| crystal | system | functional | remark | result |
|---|---|---|---|---|
| Σ21 (541)[-111] symmetric tilt grain boundary in diamond-cubic Si | - | DFT (PBEsol) | not checked against measurements; may depend on the cell's size | W_sep (work of separation) 2.64 J m⁻² |
| the Σ3 (112)[1-10] symmetric tilt grain boundary in CsCl-type RhAl | - | DFT (PBEsol) | not checked against measurements | W_sep (work of separation) 4.13 J m⁻² |
| Σ = 19 (116)[11̄0] symmetrical tilt GB in fcc Rh | - | r2SCAN meta-GGA | not checked against measurements | W_sep (work of separation) 4.20 J m⁻² |
| the (10-17)[1-210] symmetric tilt grain boundary in hcp Ru | - | r2SCAN meta-GGA | not checked against measurements | W_sep (work of separation) 4.59 J m⁻² |
| Σ41 (540)[001] symmetric tilt grain boundary in fcc Ir | - | DFT (PBEsol) | not checked against measurements; the work of separation may be too high; may not be converged | W_sep (work of separation) 5.21 J m⁻² |
| Σ17 (334) symmetric tilt GB about [11̄0] in CsCl-type RuAl | - | RPBE | not checked against measurements | W_sep (work of separation) 3.47 J m⁻² |
| Σ85 (760)[001] symmetric tilt grain boundary in fcc Cu | - | DFT (PBEsol) | not checked against measurements; a lower structure may exist; may depend on the cell's size | W_sep (work of separation) 3.50 J m⁻² |
| Σ27 (552)[1-10] symmetric tilt grain boundary in bcc Fe | - | RPBE | not checked against measurements | W_sep (work of separation) 3.14 J m⁻² |
| the Σ29 (423)[11-2] symmetric tilt grain boundary in bcc W | - | RPBE | not checked against measurements | W_sep (work of separation) 4.44 J m⁻² |
| Σ27 (115)[1-10] symmetric tilt grain boundary in rock-salt TiN | - | DFT (PBEsol) | not checked against measurements | W_sep (work of separation) 1.94 J m⁻² |
| θ-CuAl₂(110)/F (3.3 nm⁻²)/θ-CuAl₂(110) junction with Al termination below and Al₂ termination above | layers listed bottom to top, close-packed directions aligned | DFT (PBEsol) | the same calculation in r2SCAN missed its lab check; an idealized interface | W_sep,min 1.76 J m⁻² |
| Σ3 (111)[1-10] symmetric tilt grain boundary in bcc Nb | - | r2SCAN meta-GGA | not checked against measurements; a lower structure of the clean boundary exists | W_sep (work of separation) 3.64 J m⁻² |
| bcc Mo(110)/B (3.6 atoms/nm²)/bcc Mo(110) interface | layers listed bottom to top, close-packed directions aligned | r2SCAN meta-GGA | this method missed its lab check; an idealized interface | W_sep,min 5.56 J m⁻² |
| Σ = 33 (441)[11̄0] symmetrical tilt GB in CsCl-type NiAl | - | RPBE | not checked against measurements | W_sep (work of separation) 2.08 J m⁻² |
| Σ59 (7-13)[11-2] symmetric tilt grain boundary in rock-salt HfN | - | RPBE | not checked against measurements | W_sep (work of separation) 1.86 J m⁻² |
| Σ83 (735)[11-2] symmetric tilt grain boundary in diamond-cubic Ge | - | DFT (PBEsol) | not checked against measurements; may depend on the cell's size | W_sep (work of separation) 1.53 J m⁻² |
| the Σ5 (210)[001] symmetric tilt grain boundary in rock-salt MgO | - | DFT (PBEsol) | not checked against measurements | W_sep (work of separation) 1.96 J m⁻² |
| the (332)[1-10] symmetric tilt grain boundary in C11b WSi2 | - | r2SCAN meta-GGA | not checked against measurements | W_sep (work of separation) 3.11 J m⁻² |
| the (109)[010] symmetric tilt grain boundary in C11b MoSi2 | - | DFT (PBEsol) | not checked against measurements | W_sep (work of separation) 3.97 J m⁻² |
| Σ17 (410)[001] symmetric tilt grain boundary in fluorite NiSi2 | - | RPBE | not checked against measurements; a lower structure may exist | W_sep (work of separation) 1.41 J m⁻² |
| the Σ41 (540)[001] symmetric tilt grain boundary in fcc Al | - | DFT (PBEsol) | not checked against measurements | W_sep (work of separation) 1.98 J m⁻² |
| the Σ9 (221)[1-10] symmetric tilt grain boundary in fcc Au | - | RPBE | not checked against measurements | W_sep (work of separation) 0.94 J m⁻² |
| the (11-26)[1-100] symmetric tilt grain boundary in hcp Ti | - | RPBE | not checked against measurements; a lower structure may exist; may depend on the cell's size | W_sep (work of separation) 3.21 J m⁻² |
| (213̄1) twin boundary of WC (WC structure) | - | DFT (PBEsol) | not checked against measurements | W_sep (work of separation) 5.28 J m⁻² |